Simulation summary

- TlO3Cl in R3m, neutral Tl vacancy, 35-atom cell: PBEsol (remark: doubtful) net spin moment of the cell 0.006 μB, largest spin moment on one atom 0.000 μB
- Mn$_{2}$CoO$_{6}$ in P$\bar{3}$1m: r2SCAN+D3(BJ) (remark: doubtful) lattice constant c 4.492 Å
- RuCuO$_{4}$ in Pnc2, Ti$_{Ru}$ defect, 1/4 substitution: r2SCAN (remark: doubtful) largest spin moment on one atom 1.140 μB
- Ti$_{2}$Rh in I4/mmm, Sb$_{Ti}$ defect, 25% Sb substitution: LDA density of states within about 0.4 eV of the Fermi level 0.817 states/eV per atom
- Pb5Sn2S7 in P-1, (001) surface, 9.2 Å film: PBEsol electron affinity 4.03 eV
- BeCdHgTe$_{3}$ in Cm, (010) facet, film thickness 6.5 Å: PBEsol surface energy 0.27 J/m²
- Ir$_{2}$CoNi in I4/mmm, Zn$_{Co}$ defect, 20% Zn substitution: HISS largest spin moment on one atom 2.329 μB
- HfSnS$_{2}$ in R$\bar{3}$m, (11$\bar{2}$0) facet, film thickness 13.9 Å: HSE06 calculated band gap 0.00 eV
- AlB$_{3}$P$_{3}$As in Pm, Te$_{As}$ defect, 1/8 substitution: optB88-vdW (remark: doubtful: it includes the strain energy of another functional's geometry) substitution energy 2.28 eV
- Mg$_{6}$CdZnS$_{8}$ in P4/mmm, V$_{Mg}^{0}$ defect (site 2 of 3), supercell size: 32 atoms: PBEsol+U (remark: doubtful: the moment doesn't fit the electron count, so bands are partly filled on this k-mesh) net spin moment of the cell 1.569 μB, largest spin moment on one atom 0.129 μB
- Y3Ag4InS8 in C2/m, Hg substituting for Ag (site 1 of 3), 1 in 8: HSE06 calculated widest gap near the Fermi level 1.846 eV, calculated gap between filled and empty levels 0.000 eV
- Sb$_{3}$AsTe$_{3}$ in C2/m: r2SCAN+D3(BJ) lattice constant a 7.284 Å, lattice constant b 4.205 Å, lattice constant c 27.94 Å
- Sr3HfRu2O9 in P-3m1: PBEsol volume 12.5 Å³ per atom
- Ag$_{9}$Ge$_{2}$O$_{8}$I in C2/m, Cl$_{O}$ defect (site 3 of 3), 1/16 substitution: PBEsol density of states within about 0.4 eV of the Fermi level 0.087 states/eV per atom
- Pb$_{2}$CdHgSn$_{4}$Se$_{8}$ in P2/m: WC (remark: doubtful: it includes the strain energy of another functional's geometry) formation energy -0.49 eV per atom
- NbMoB in P2$_{1}$/m: r2SCAN volume 12.9 Å³ per atom
- Ta2W2Mo3P7 in P3m1, neutral Ta interstitial, 56-atom cell, from the pure elements: PET-OMat-S (machine-learned potential) formation energy 6.47 eV
- LuMoO$_{4}$Cl in P$\bar{1}$, (001) facet, film thickness 13.0 Å: HISS+SOC calculated smallest direct gap 4.303 eV
- AgAuHgO$_{4}$ in P$\bar{1}$: MACE-MPA-0 (machine-learned potential) transverse speed of sound in a polycrystal 1.705 km/s, elastic Debye temperature 237.8 K
- Co$_{2}$AlGe$_{2}$ in P$\bar{3}$m1, N$_{i}^{0}$ defect, relative to the pure elements, supercell of 30 atoms: r2SCAN (remark: doubtful: it includes the strain energy of another functional's geometry) formation energy 1.62 eV
- Ti$_{3}$Ir$_{2}$NiGa$_{3}$ in P$\bar{6}$2m, (10$\bar{1}$0) facet, film thickness 6.1 Å: r2SCAN surface energy 2.50 J/m²
- NiBiO$_{4}$ in I4$_{1}$md, (110) facet, film thickness 7.1 Å: HSE06 ionization energy 7.85 eV
- Rb$_{3}$MgH$_{5}$ in I4/mcm, Bi$_{Mg}$ defect, 1/4 substitution: MN15 calculated widest gap near the Fermi level 3.107 eV, calculated gap between filled and empty levels 3.107 eV, net spin moment of the cell 1 μB, largest spin moment on one atom 0.322 μB
- CuAl$_{3}$P$_{2}$Se$_{2}$ in P$\bar{4}$m2, Sn$_{P}$ defect, 1/8 substitution: r2SCAN+D3(BJ) substitution energy 3.04 eV
- Zn$_{3}$InFeO$_{6}$ in R3m: r2SCAN (remark: not the ground state) density of states within about 0.4 eV of the Fermi level 0.139 states/eV per atom, spin polarisation near the Fermi level 54.98 %, largest spin moment on one atom 4.019 μB
- Al$_{6}$PAs$_{5}$ in C2, V$_{As}^{0}$ defect (site 3 of 3), supercell size: 48 atoms: HSE06 mean outward shift of the defect site's first shell of neighbours -0.274 Å, largest shift of a host atom 0.406 Å
- Pd4CuSn in C2/m, neutral Pd vacancy (next to 2 Cu, 7 Pd and 3 Sn), 36-atom cell, from the pure elements: MACE-MPA-0 (machine-learned potential) formation energy 0.96 eV
- Fe$_{3}$Ge in Fm$\bar{3}$m, (110) facet, film thickness 8.0 Å: LDA (remark: doubtful: it includes the strain energy of another functional's geometry) surface energy 2.51 J/m²
- Nb$_{2}$GaN in P6$_{3}$/mmc, Nb$_{Ga}^{0}$ defect, relative to the pure elements, supercell of 32 atoms: HSE06 (remark: doubtful: it includes the strain energy of another functional's geometry) formation energy 0.99 eV
- Ge$_{2}$Si$_{3}$C$_{5}$ in Imm2, freestanding sheet, 1-layer slab: r2SCAN+rVV10 (remark: doubtful) cleavage energy 0.42 J/m²
- Zr$_{2}$Sn in Pnma: HSE06 density of states within about 0.4 eV of the Fermi level 0.642 states/eV per atom
- RbFeGaF$_{6}$ in P312, Rb$_{i}^{0}$ defect, supercell size: 27 atoms: PBEsol net spin moment of the cell 11.07 μB, largest spin moment on one atom 3.368 μB